First-principles data

| Compound | Space group | Method | Mass per unit volume [g cm⁻³] | Atomisation energy per atom [eV atom⁻¹] | Fermi-level density of states [per eV per atom] |
|---|---|---|---|---|---|
| BeH | C2/m, monoclinic | DFT (r2SCAN) | 1.09 | 2.94 | 0.074 |